Within DFT (r2SCAN), CaPdPt2O6 [Cmmm] (at 600 K) is found to have a phonon thermal conductivity (κ_ph) of 19 W/(m K), an isotope-pure lattice thermal conductivity (LTC) of 20 W/(m K), a lattice thermal conductivity κ_L for 100 nm grains of 11 W/(m K), a lattice thermal diffusivity of 6.1 mm²/s, a C_V per unit volume of 3.21 MJ/(m³ K) and a heat-capacity-weighted anharmonic linewidth-to-frequency ratio in percent of 1.2.

Ba₄Ga₆O₁₂S [I-43m, no. 217] (T = 300 K) was studied in DFT (r2SCAN), where its phonon thermal conductivity (κ_ph) equals 1.1 W/(m K), its isotope-pure lattice thermal conductivity (LTC) equals 1.1 W/(m K), its lattice thermal conductivity κ_L for 100 nm grains equals 0.96 W/(m K), its lattice thermal diffusivity equals 0.68 mm²/s, its C_V per unit volume equals 1.66 MJ/(m³ K) and its heat-capacity-weighted anharmonic linewidth-to-frequency ratio in percent equals 5.7.